Calculations on the reaction Rh(CH$_{2}$CHCH$_{2}$)$_{3}$* + O* → Rh(CH$_{2}$CHCH$_{2}$)$_{2}$(CH$_{2}$CHCH)* + OH* on the Rh(211) surface with harmonic transition-state theory on r2SCAN+rVV10//rev-vdW-DF2 (remark: the same calculation in rev-vdW-DF2 missed its lab check on barriers; the slab's lower magnetic state isn't used) yield a log10 of the forward reaction rate per site in s⁻¹ at unit coverages and 200 °C of -1.6, a log10 of the forward reaction rate per site in s⁻¹ at unit coverages and 300 °C of 0.8, a log10 of the forward reaction rate per site in s⁻¹ at unit coverages and 400 °C of 2.6 and a common logarithm of the rate constant of the back reaction in s⁻¹ per site, at 300 °C and unit coverages of -5.9.
With harmonic transition-state theory on optB88-vdW//rev-vdW-DF2, we obtain for the reaction CHCCHCHCC* → CCHCHCC* + CH* on Ru(10-11) (remark: the same calculation in rev-vdW-DF2 missed its lab check on barriers) a decadic logarithm of the forward rate coefficient in s⁻¹ at 200 °C of 3.2, a decadic logarithm of the forward rate coefficient in s⁻¹ at 300 °C of 5.0, a decadic logarithm of the forward rate coefficient in s⁻¹ at 400 °C of 6.4 and a common logarithm of the rate constant of the back reaction in s⁻¹ per site, at 300 °C and unit coverages of -0.2.
Calculations on the reaction CH* → C* + H* on Si-terminated PtSi(011) (axes b < a < c) with harmonic transition-state theory on r2SCAN+rVV10//rev-vdW-DF2 (remark: the same calculation in rev-vdW-DF2 missed its lab check on barriers; the surface itself rearranges) yield a decadic logarithm of the forward rate coefficient in s⁻¹ at 200 °C of -9.5, a decadic logarithm of the forward rate coefficient in s⁻¹ at 300 °C of -5.5, a decadic logarithm of the forward rate coefficient in s⁻¹ at 400 °C of -2.7 and a common logarithm of the rate constant of the back reaction in s⁻¹ per site, at 300 °C and unit coverages of -1.1.
With harmonic transition-state theory on RPBE//rev-vdW-DF2, we obtain for MoO$_{2}$(NH$_{2}$)Cl*-to-MoO$_{2}$(HCl)(NH)* conversion on Mo/N-terminated beta-Mo$_{2}$N(001) (remark: the program warned about an electronic state; probably too high; no saddle, and the path may rise further) a decadic logarithm of the forward rate coefficient in s⁻¹ at 200 °C of -12.5, a decadic logarithm of the forward rate coefficient in s⁻¹ at 300 °C of -7.7, a decadic logarithm of the forward rate coefficient in s⁻¹ at 400 °C of -4.3 and a log10(k_−1/s⁻¹), reverse step, T = 300 °C of 10.0.